Computed values

Q: What does DFT-HSE06 give for CsZnAs (P-6m2)?
A: The ΔEf is -0.52 eV/atom.

Q: What does rVV10 give for HfZrSnS6 (R3)?
A: The ΔEf is -1.24 eV/atom.

Q: What does DFT (LDA) give for K6Hg3O (C2/m) (remark: doubtful: it includes the strain energy of another functional's geometry)?
A: The ΔEf is -0.50 eV/atom.

Q: What does WC give for GeAlGaO4 (Cc) (remark: doubtful: it includes the strain energy of another functional's geometry)?
A: The ΔEf is -1.98 eV/atom.